Simulation summary

r²SCAN+rVV10 run on tetragonal Cl2GeI2Rb2 (No. 139) finished: mean electron effective mass = 0.34 electron masses
r²SCAN+rVV10 run on Pb(XeF2)3(AsF6)2 (C2/m) finished: mean electron effective mass = 1.40 electron masses
r²SCAN+U run on monoclinic As2CaO7V (No. 14) finished: mean electron effective mass = 15.00 electron masses
DFT (r2SCAN) run on orthorhombic AgO4Te (No. 66) finished: mean electron effective mass = 1.60 electron masses
r²SCAN+rVV10 run on orthorhombic AlBr5Na2 (No. 63) finished: mean electron effective mass = 0.51 electron masses
r²SCAN+rVV10 run on K5NaO2Cl2 (Amm2) finished: mean electron effective mass = 0.44 electron masses
DFT (r2SCAN) run on orthorhombic potassium tetrafluorogallate (No. 63) finished: mean electron effective mass = 0.59 electron masses
r²SCAN+U+rVV10 run on monoclinic Cl2Ni5O12Te4 (No. 15) finished: mean electron effective mass = 18.00 electron masses
r²SCAN+rVV10 run on monoclinic BiCl6Y (No. 5) finished: mean electron effective mass = 6.40 electron masses
DFT (r2SCAN) run on monoclinic BeCs2O2 (No. 14) finished: mean electron effective mass = 0.43 electron masses
r²SCAN+rVV10 run on C15H13F (Cc) finished: mean electron effective mass = 2.80 electron masses
DFT (r2SCAN) run on orthorhombic C2CoN7Sr6 (No. 18) finished: mean electron effective mass = 1.10 electron masses